Q: What does hybrid DFT (HSE06) give for the tin disulfide(110) surface [I-42d] (8.1 Å film)?
A: The mean distance to the nearest neighbour is 2.330 Å, the distance between the film's outermost nuclei is 8.234 Å and the shortest distance between two atoms is 2.199 Å.

Task: estimate the DFT (r2SCAN) result for the TaPt(110) surface [Cmcm] (10.8 Å film).
Answer: mean distance to the nearest neighbour 2.653 Å, distance between the film's outermost nuclei 9.635 Å and shortest distance between two atoms 2.614 Å

Q: What does DFT (PBEsol) give for a (100)-oriented slab of Hf4Se (about 8 Å thick, with Sn for the outermost Hf)?
A: The mean distance to the nearest neighbour is 2.863 Å, the height between the outermost atoms is 6.451 Å and the distance from a replaced site to the nearest atom of the rest of the film is 2.972 Å.

Task: estimate the DFT (r2SCAN) result for the La2CoPtGe4(010) surface [Amm2] (10.7 Å film).
Answer: mean distance to the nearest neighbour 2.569 Å, distance between the film's outermost nuclei 9.208 Å and shortest distance between two atoms 2.282 Å